At the MACE-MPA-0 (machine-learned potential) level, Ga$_4$BP$_4$Sb (space group R3m) shows an elastic modulus C$_{44}$ of 31.46 GPa, a VRH Poisson's ratio of 0.325, a Vickers hardness predicted by an empirical model of 4.479 GPa, a longitudinal sound velocity v$_l$ (polycrystalline) of 5.122 km/s, a speed of sound (shear waves, polycrystal) of 2.610 km/s and a Debye temperature derived from elastic moduli of 318.6 K.

According to r2SCAN+D3(BJ), a (100)-oriented WZnAl$_2$ surface (space group I-4m2) (film thickness 5.5 Å) has a near-Fermi-level density of states (DOS, window half-width ≈ 0.2 eV) of 0.740 states/eV per atom.

According to PBEsol+DMFT, the Zn$_\text{Al}$ defect (next to 6 Al and 6 Cr) in HfCrAlC (space group P-6m2) (substitution level 1/8) has a highest long-lived on-site d-electron moment in the paramagnetic (PM) phase of 1.019 μB and a highest instantaneous on-site magnetic moment of the d electrons of 2.209 μB.

According to DFT-r2SCAN, a neutral B interstitial in Rh2Ga5 (space group P-1) (28-atom cell) has a maximum atomic displacement in the host lattice of 1.393 angstrom.

According to r2SCAN+D3(BJ)-ATM, C substituting for N in Ti2N (space group P-3m1) (1 in 9) has a near-Fermi-level density of states (DOS, window half-width ≈ 0.4 eV) of 0.758 states/eV per atom.

According to N12, the (010) surface of Ca2CdAsBi (space group Cmc21) (8.1 Å film) has an E$_{surf}$ of 0.6 J/m².

At the rev-vdW-DF2 level, a freestanding sheet of Zr$_3$TiSe$_2$Te$_6$ (space group P2/m) (1 monolayer) shows a near-Fermi-level density of states (DOS, window half-width ≈ 0.2 eV) of 0.331 states/eV per atom.

At the DFT-r2SCAN level, the Zr$_\text{Sr}$ defect in SrPdSn$_3$ (space group I4mm) (substitution level 1/5) shows a near-Fermi-level density of states (DOS, window half-width ≈ 0.4 eV) of 0.359 states/eV per atom.

According to DFT-r2SCAN, a (110)-oriented AgCu$_3$ surface (space group P4/mmm) (film thickness 11.4 Å) has a mean nearest-neighbour (NN) spacing of 2.501 angstrom, a z$_{max}$ − z$_{min}$ of the slab's atomic positions of 9.867 angstrom and a minimum atomic pair distance r$_{min}$ of 2.420 angstrom.

According to DFT-r2SCAN, the Zr$_\text{Ta}$ defect in TaMoN (space group P4/nmm) (substitution level 1/8) has an a-axis length of 3.091 angstrom, a lattice constant c of 7.817 angstrom, an average nearest-neighbor distance at the 5-coordinate dopant site of 2.257 angstrom and a change in cell volume per atom of 0.957 %.

At the DFT (LDA) level, the (100) surface of CrAsTe (space group Pca21) (12.6 Å film) shows an EA of 4.9 eV.

At the DFT-r2SCAN level, Pd3RhNi4As2P2 (space group I4mm) shows a longitudinal sound velocity v$_l$ (polycrystalline) of 4.743 km/s, a speed of sound (shear waves, polycrystal) of 1.531 km/s and a Debye temperature derived from elastic moduli of 219.7 K.

According to HSE06+D3(BJ), Bi2SSeTe (space group C2/m) has a calculated energy band gap of 0.6 eV.

At the DFT-HSE06 level, Sc$_8$AlInSe$_2$S$_4$ (space group C2/m) shows an atomic volume of 20 Å^3/atom.

According to LAK, a (110)-oriented CaGaI$_3$ surface (space group C2/m) (film thickness 19.4 Å) (remark: doubtful: it includes the strain energy of another functional's geometry) has an E$_{surf}$ of 0.2 J/m².

At the SevenNet-0 (machine-learned potential) level, SrPO$_3$F (space group P2$_1$/c) shows an atomic volume of 14 Å^3/atom.

At the DFT-HSE06 level, CaInAlF$_6$ (space group P312) shows a calculated width of the largest electronic gap close to E$_F$ of 5.252 eV and a calculated HOMO-LUMO energy gap ΔE$_{HL}$ of 5.252 eV.

At the SOGGA level, the (110) surface of Sc2AgGa (space group P4/mmm) (7.0 Å film) (remark: doubtful: it includes the strain energy of another functional's geometry) shows an E$_{surf}$ of 1.4 J/m².

According to vdW-DF-cx, the neutral V$_\text{Ir}$ defect in IrSn$_4$ (space group C2/m) (Ir-rich environment, 30 atoms per supercell) (remark: doubtful: it includes the strain energy of another functional's geometry) has an E$_{form}$ of 1.4 eV.

At the DFT-r2SCAN level, the Re$_\text{Pd}$ defect in PdSe$_2$ (space group Pa-3) (substitution level 1/8) shows an a-axis length of 6.205 angstrom, an average nearest-neighbor distance at the 6-coordinate dopant site of 2.490 angstrom and a change in cell volume per atom of -1.506 %.

At the EAM (force field) level, mu-phase Ta$_7$Ni$_6$ shows a frequency of the lowest Γ-point optical mode (negative values denote imaginary frequencies) of 31.93 cm⁻¹.

At the DFT-HSE06 level, AuO (space group C2/c) (remark: doubtful: it includes the strain energy of another functional's geometry) shows an enthalpy of formation of 0.1 eV/atom.

According to HSEsol, Bi2SbTe (space group R-3m) has a near-Fermi-level density of states (DOS, window half-width ≈ 0.2 eV) of 0.584 states/eV per atom and a ⟨v$_F$⟩ of 10.97 10⁵ m/s.

At the DFT-r2SCAN level, the (11-20) surface of LaLuO3 (space group P3m1) (7.5 Å film) shows a mean nearest-neighbour (NN) spacing of 2.189 angstrom, a z$_{max}$ − z$_{min}$ of the slab's atomic positions of 6.003 angstrom and a minimum atomic pair distance r$_{min}$ of 2.117 angstrom.